First-principles data

1. orthorhombic RuThH<sub>3</sub> (Cmcm): r2SCAN 1s orbital population per H atom (occupied states) 1.0, band center ε_1s − E<sub>F</sub> of occupied H states -6.15 eV